Simulation summary

FePdAl2 [P4/mmm] / DFT-PBEsol / a-axis length 2.932 Å / lattice parameter c 5.881 Å / density 7.102 g cm⁻³ / average nearest-neighbor distance 2.500 Å / shortest interatomic distance d_min 2.456 Å
Hf4CrN3 [P63/mmc] / DFT (LDA) / N(E) within ~0.4 eV of EF 0.546 states/eV per atom / degree of spin polarisation around EF -4.76 % / maximum local spin moment 2.011 Bohr magnetons
Fe2PtAu [P4/mmm] / DFT-HSE06 / calculated band gap 0.00 eV
YFeF6(100) slab [C2/m], film thickness 5.2 Å / HISS / EA 5.58 eV